First-principles data

r2SCAN meta-GGA predicts that the (001) surface of Ti2Ta2Zn (Fmmm) (11.0 Å film) has an electronic density of states near the Fermi level (within about 0.2 eV) of 1.123 states/eV per atom.

HSE06 hybrid DFT predicts that a neutral S vacancy (next to 1 Ni) in a sheet of NiTa2S6 (27-atom cell, from the pure elements) (remark: doubtful: it includes the strain energy of another functional's geometry) has an E$_{form}$ of 2.20 eV.

HISS predicts that the (110) surface of NbNi2Al (P4/mmm) (17.6 Å film) (remark: doubtful: it includes the strain energy of another functional's geometry) has a specific surface energy of 2.22 J/m2.

DFT (PBEsol) predicts that Y$_{4}$SeS$_{2}$ (R$\bar{3}$m) has an electronic density of states near the Fermi level (within about 0.4 eV) of 0.573 states/eV per atom.

DFT (PBEsol) gives neutral antisite cobalt on the silicon sublattice in Co$_{6}$BSi$_{2}$ (P$\bar{6}$2m) (pure-element reservoirs, 27-atom supercell) an E$_{form}$ of 1.68 eV.

DFT (PBEsol) predicts that the (001) surface of V4Rh (C2/m) (10.5 Å film) has a specific surface energy of 3.13 J/m2.

r²SCAN+D3(BJ) predicts that Zr$_{2}$Pt$_{4}$S$_{6}$AsSe$_{5}$ (Cm) (two solute atoms near each other) has an electronic density of states near the Fermi level (within about 0.4 eV) of 0.173 states/eV per atom.

DFT (PBEsol) predicts that a neutral S vacancy in Sc2MnS4 (Fd-3m) (28-atom cell) (remark: not the ground state; doubtful: the moment doesn't fit the electron count, so bands are partly filled on this k-mesh) has a total spin moment per cell of 18.11 μB and a largest single-site spin moment (m$_{max}$) of 4.050 μB.

DFT (PBEsol) predicts that a neutral vacant yttrium site in Y$_{3}$PtPd$_{2}$In$_{3}$ (P31m) (pure-element reservoirs, 27-atom supercell) has an E$_{form}$ of 3.32 eV.

optB88-vdW gives CaLa$_{2}$Ag$_{6}$ (P6/mmm) an electronic density of states near the Fermi level (within about 0.4 eV) of 0.674 states/eV per atom.

DFT (PBEsol) predicts that TiSi$_{2}$O$_{6}$ (Cc) has an E$_{form}$ of -2.92 eV/atom.

HSE06 hybrid DFT gives the (001) surface of NbSeI (F-43m) (10.7 Å film) a conduction band minimum below the vacuum level of 4.21 eV.